First-principles data

[r2SCAN+rVV10] SnS (space group R3m), (12-32) surface: surface energy = 0.28 J/m²
[r²SCAN] Sn4GePI (space group Fdd2), (001) slab: surface energy = 0.42 J/m²
[r2SCAN+rVV10] Re2SeS3 (space group Imm2), (103) slab (remark: may be polar): surface energy = 1.23 J/m²
[r²SCAN] L21 Co2MnAl, (100) slab: surface energy = 2.27 J/m²
[r²SCAN] CaDy2Ta2WN6 (space group Pnma), (102) slab: surface energy = 1.95 J/m²
[r²SCAN] VO2F (vanadium dioxyfluoride) (space group Cc), (310) slab (remark: may be polar): surface energy = 0.47 J/m²
[r²SCAN] Tb2Fe17C (terbium iron carbide) (space group C2/m), (110) slab: surface energy = 2.18 J/m²
[PBEsol] W-Mo-Tc compound W2MoTc (space group Fm-3m), (221) slab: surface energy = 3.46 J/m²